First-principles data

| compound | space group | method | DOS within ~0.4 eV of EF [states/eV per atom] |
|---|---|---|---|
| Mo2V2S3Se5 | Pm | HSE06+D3(BJ) | 0.347 |
| Ir2RhGa4 | I4/mmm | r2SCAN+SOC | 0.394 |